Computed values

Calculations on Si–O bond cleavage in Si(OSiH3)F2-OSiH3 (a cluster model of SiO2) by aqueous F⁻ in the presence of NH4⁺ (with 3 extra water molecules treated explicitly, 1 mol L⁻¹ preassembled etchant, via an associative pathway) with ωB97M-V/C-PCM//B3LYP-D4 (remark: this method missed its lab check; the change with temperature is unreliable) yield a log₁₀(k_TST/s⁻¹) per bond (80 °C, [preassociated etchant] = 1 M) of 3.2.